DFT results

CuNaSe (P4/nmm) (+1.2% [110] uniaxial strain) was studied in PBEsol (remark: without LO-TO splitting), where its highest phonon wavenumber at q = 0 (without LO–TO splitting) equals 197 cm-1.